SnGe5Si2 (space group Cmm2), +4.5% biaxial strain in the (001) plane by GFN1-xTB (tight binding) => calculated band gap 0.00 eV
hexagonal ZnS, shear strain of +2.25% between the [0001] and [11̄00] directions by r²SCAN => calculated smallest direct gap 2.754 eV [experiment: unstrained ZnS (2H, P63mc): band gap = 3.91 eV (2 K, gap at Gamma)]
orthorhombic RhIr₃ (space group Cmmm, orthorhombic) by r²SCAN => density 20.05 g/cm³, mean distance to the nearest neighbour 2.709 Å, lattice constant a 5.418 Å, lattice constant b 7.669 Å, lattice constant c 2.709 Å, mean distance from the Rh site to its 12 nearest neighbours 2.710 Å
trigonal CdZn₅Se₆ (space group P3m1, trigonal) by GGA-PBEsol => lowest optical phonon at the zone centre (negative if imaginary) 27.65 cm⁻¹